First-principles data

Crystal; Space group; Case; Functional; Remark; Result
Hg7STe6; #119; neutral Hg_Te defect (site 3 of 3), relative to the pure elements, supercell of 28 atoms; r2SCAN meta-GGA; -; formation enthalpy 1.81 eV
LaIrAuGa2; P4/nmm; (100) surface, 8.6 Å film; r2SCAN meta-GGA; -; "mean distance to the closest neighbouring atom 2.611 Å; film thickness measured between the outermost atomic centers 7.556 Å; shortest interatomic distance d_min 2.419 Å"
Hf4RhCu; P4/mmm; -; r2SCAN meta-GGA; -; N(E) within ~0.2 eV of E_F 0.564 states/eV per atom
Mg2HfSnO6 (magnesium hafnium tin oxide); #146; neutral V_Mg defect (site 2 of 2), 40-site supercell; MGGAC; -; "total spin moment per cell 2 μB; largest on-site spin moment 0.300 μB"
AlB5P5As; #6; neutral V_P defect (site 2 of 5), relative to the pure elements, supercell of 24 atoms; r2SCAN meta-GGA; doubtful: the cell, or its vacuum, may be too small for this result; formation enthalpy 4.95 eV
ordered Zn0.25Hg0.75Te; #31; -; HSE06 hybrid DFT; -; calculated energy band gap 0.45 eV
ZrTe; -; (110) film, about 10 Å thick, with Se for the outermost Te; GGA-PBEsol; -; "mean distance to the closest neighbouring atom 2.790 Å; thickness excluding van der Waals radii 9.467 Å; nearest-neighbour distance from a substitution site to the rest of the slab 2.663 Å"
Ca-Mg-Cu compound CaMg3Cu3; #176; (0001) facet, film 6.3 angstroms in thickness; HSE03; -; N(E) within ~0.2 eV of E_F 0.466 states/eV per atom